DFT results

Formula  Case  Theory  Remark  Result
SiH2(NHtBu)2 adsorbed on bare hexagonal La2O3(0001)  coverage 0.83 per nm², intact  HSE06-D3//r2SCAN+rVV10  not checked against measurements  adsorption energy (negative if bound) -2.29 eV
Cu(iPr-amd) adsorbed on Al-terminated θ-CuAl2(001) precovered with 5.5 C2H5 per nm²  1.83 nm² cell, iPr-amd: N,N'-diisopropylacetamidinate  r2SCAN+rVV10//rev-vdW-DF2  the same calculation in rev-vdW-DF2 missed its lab check on clean surfaces; the surface itself rearranges; the layer rearranges into a higher form than its reference, and a lower one may exist; an adsorbed state may be short-lived  adsorption energy E<sub>ads</sub> (negative = bound) -2.90 eV; ΔE<sub>ads</sub> relative to the clean surface (positive = weaker adsorption) 1.78 eV
adsorbed HF on Si-terminated TaSi<sub>2</sub>(10-12) carrying 19.6 pre-adsorbed F per nm²  periodic surface cell of 1.53 square nanometres  rev-vdW-DF2  this method missed its lab check on clean surfaces; the surface itself rearranges; the layer rearranges into a lower form than its reference; the layer has a lower arrangement that the search missed; may include a further rebuilding of the surface  adsorption energy E<sub>ads</sub> (negative = bound) -0.59 eV
SiH2I2 adsorbed on Ru/Si-terminated CsCl-type RuSi(110) precovered with 14.4 Si per nm²  0.97 nm² cell  RPBE//rev-vdW-DF2  the same calculation in rev-vdW-DF2 missed its lab check on clean surfaces  adsorption energy E<sub>ads</sub> (negative = bound) 0.22 eV
Mo(C6H6)2 adsorbed on Si-terminated tetragonal MoSi2(112) precovered with 19.4 Mo per nm²  1.65 nm² cell  RPBE//rev-vdW-DF2  the same calculation in rev-vdW-DF2 missed its lab check on clean surfaces; the surface itself rearranges; an adsorbed state may be short-lived  adsorption energy E<sub>ads</sub> (negative = bound) -3.63 eV
AlH3 adsorbed on Al-terminated D023-ZrAl3(110)  -  rev-vdW-DF2  this method missed its lab check  adsorption energy E<sub>ads</sub> (negative = bound) -2.19 eV; ΔE<sub>f</sub> vs. Al(s) and H<sub>2</sub>(g) -0.80 eV
Al(CH3)2Cl adsorbed on Al/Cu-terminated η2-CuAl(001) (axes b < c < a)  -  optB88-vdW//rev-vdW-DF2  the same calculation in rev-vdW-DF2 missed its lab check  adsorption energy E<sub>ads</sub> (negative = bound) -1.65 eV; formation energy (reference phases: Al(s), CH<sub>4</sub>(g), HCl(g), H<sub>2</sub>(g)) -1.72 eV
Cl adatom on H-precovered, Si-terminated NiSi<sub>2</sub>(111) (7.8 H/nm²)  periodic surface cell of 1.15 square nanometres  optB88-vdW//rev-vdW-DF2  the same calculation in rev-vdW-DF2 missed its lab check on clean surfaces  adsorption energy E<sub>ads</sub> (negative = bound) -3.06 eV; ΔE<sub>ads</sub> relative to the clean surface (positive = weaker adsorption) 0.51 eV
adsorbed Cl atom on the Si-terminated CoSi<sub>2</sub>(111) surface precovered with 3.6 CO/nm²  periodic surface cell of 1.12 square nanometres  optB88-vdW//rev-vdW-DF2  the same calculation in rev-vdW-DF2 missed its lab check on clean surfaces  adsorption energy E<sub>ads</sub> (negative = bound) -3.27 eV; ΔE<sub>ads</sub> relative to the clean surface (positive = weaker adsorption) -0.11 eV
N<sub>2</sub>O on Ru(0001) with 1.9 preadsorbed MeCp ligands per nm²  periodic surface cell of 1.59 square nanometres  RPBE//rev-vdW-DF2  the same calculation in rev-vdW-DF2 missed its lab check on clean surfaces  adsorption energy E<sub>ads</sub> (negative = bound) -0.23 eV
(CH<sub>3</sub>)<sub>3</sub>CNH<sub>2</sub>* on Cl-precovered Rh(111), 6.0 Cl nm⁻²  periodic surface cell of 1.01 square nanometres  rev-vdW-DF2  this method missed its lab check on clean surfaces  adsorption energy E<sub>ads</sub> (negative = bound) -1.23 eV; ΔE<sub>ads</sub> relative to the clean surface (positive = weaker adsorption) 0.21 eV
CO on F/H-terminated GaN(10-10) (one F atop every surface Ga, one H atop every surface N)  1.01 intact molecules per nm²  ωB97M-V//r2SCAN+rVV10  not checked against measurements  adsorption energy (negative if bound) -0.29 eV